First-principles data

| Compound | Symmetry | Case | Theory | Result |
|---|---|---|---|---|
| Cd2SnSiP4 | I-4 | Ga on Sn's site | the study of a defect (r2SCAN, against HSE06's band edges) | defect's formation energy in mid-gap, under the growth that favours it 0.17 eV |
| Ga2Ag2Te3S | C2, No. 5 | As(S) | the study of a defect (r2SCAN+rVV10, against HSE06's band edges) | defect's formation energy in mid-gap, under the growth that favours it 0.50 eV; defect's formation energy in mid-gap on its cheapest site, under the growth that favours it 0.50 eV |
| SnTiO4 | Cmmm, No. 65 | Cr(Ti) | the study of a defect (r2SCAN, against HSE06's band edges) | defect's formation energy in mid-gap, under the growth that favours it 0.47 eV |
| weberite-type TaLa3O7 | - | F(i) | the study of a defect (r2SCAN, against HSE06's band edges) | defect's formation energy in mid-gap, under the growth that favours it 0.53 eV; mid-gap cost of interstitial F from its element -3.01 eV |